When rhombohedral Cs4HfSnCl12 [R-3m, #166] is calculated with DFT (LDA), the min. optical phonon freq. at Γ (imag. as negative) is 30.59 1/cm.
When hexagonal CaCuP [P63/mmc, #194] is calculated with DFT-PBEsol, the min. optical phonon freq. at Γ (imag. as negative) is 102.6 1/cm.
When orthorhombic ordered W0.5Mo0.5N [Pmc21, #26] is calculated with DFT-PBEsol, the min. optical phonon freq. at Γ (imag. as negative) is 74.32 1/cm.
When cubic Cs2WI6 [Fm-3m, #225] is calculated with DFT-PBE, the min. optical phonon freq. at Γ (imag. as negative) is 21.51 1/cm.
When trigonal zirconium ditelluride [P-3m1, #164] (+1% equibiaxial strain in (0001)) is calculated with DFT (LDA), the min. optical phonon freq. at Γ (imag. as negative) is 103.8 1/cm.
When orthorhombic tantala [Cmmm, #65] is calculated with DFT-PBE, the min. optical phonon freq. at Γ (imag. as negative) is -28.09 1/cm, the mean electronic dielectric constant ε∞ is 5.455 and the direction-averaged n(0) is 2.336. In the lab, Ta2O5 (phase not stated) shows an electronic permittivity of 4.84 (refractive index squared) and a refractive index of 2.28 (at 400 nm).
When trigonal niobium disulphide [P-3m1, #164] (+1% equibiaxial strain in (0001)) is calculated with GFN1-xTB (tight binding), the min. optical phonon freq. at Γ (imag. as negative) is 129.4 1/cm.
When rhombohedral MoNbCN [R3m, #160] is calculated with SevenNet-l3i5 (machine-learned potential), the min. optical phonon freq. at Γ (imag. as negative) is -119.0 1/cm.